First-principles data

Crystal & Space group & Theory & na & Index of refraction for b-polarized light & n (E ∥ c) \\
\hline
HLiO3Se & P212121 & r²SCAN & 1.579 & 1.660 & 1.649 \\